Calculated properties

crystal & space group & method & ρ [g/cm^3] & energy above the lowest-energy combination of other phases [meV atom⁻¹] & cohesive energy (E$_{coh}$) [eV/atom] & density of states at the Fermi level [per eV per atom] \\
\hline
orthorhombic Sr$_2$Ag$_3$ & #63 & r²SCAN & 5.74 & 17 & 2.71 & 0.46 \\